Formula  Space group  System  Method  Isomer shift against CaSnO3 or SnO2 (Sn) [mm/s]  Quadrupole splitting (Sn) [mm/s]  Field gradient Vzz (Sn) [×10²¹ V/m²]  Field gradient's asymmetry (Sn)
Ni6SnAs  P4/mmm  119Sn Mössbauer spectrum  DFT (r2SCAN)  1.40  -0.09  1.10  0.00
Ag2SnF6  P21/c  119Sn Mössbauer spectrum  DFT (r2SCAN)  -0.22  -0.21  2.52  0.24
La2AuSn intermetallic  #38  119Sn Mössbauer resonance  DFT (r2SCAN)  1.89  0.75  -8.39  0.70
Y3CuSnSe7 (yttrium copper tin selenide)  #173  119Sn Mössbauer resonance  DFT (r2SCAN)  1.65  0.17  -2.08  0.00